Simulation summary

Task: estimate the r2SCAN-D4//PBE0-D3(BJ) result for the gas-phase reaction Co(MeCp)(chd) + H2 → CoH(chd) + MeCpH (chd: 1,3-cyclohexadiene) (remark: not checked against measurements).
Answer: ΔH_rxn at 298 K 239.4 kJ mol⁻¹

Task: estimate the PW6B95-D3(BJ)//ωB97X-D3(BJ) result for the gas-phase oxidative addition RhCl(PF3)2 + CH3OH → RhH(CH3O)Cl(PF3)2 (remark: the same calculation in ωB97M-V missed its lab check on transition metals' reaction enthalpies; a species has a lower, rearranged form).
Answer: Δ_rH(298 K) 26.4 kJ mol⁻¹

Q: What does r2SCAN-D4//PBE0-D3(BJ) give for the gas-phase reaction Si(nPr)Cl3 + NH3 → SiCl3(NH2) + C3H8?
A: The ΔH_rxn at 298 K is -53.0 kJ mol⁻¹.

Q: What does PBE0-D3(BJ) give for the gas-phase reaction HCHO → HCO + H (remark: not checked against measurements)?
A: The Δ_rH(298 K) is 356.3 kJ mol⁻¹ and the ΔrS at 298 K, 1 bar is 120 J/(mol K).